When Rb2Ni2PdS4 (Fmmm) is calculated with r²SCAN, the mean atomic volume is 23.1 Å^3/atom. We ran r²SCAN on SrPbHf2O6 (Imm2) and found that its mean atomic volume is 13.8 Å^3/atom. When LaAuZn (P-6m2) is calculated with r²SCAN, the mean atomic volume is 23.4 Å^3/atom. We ran r²SCAN on Y2MnIr4Ga3 (P-4m2) and found that its mean atomic volume is 17.9 Å^3/atom.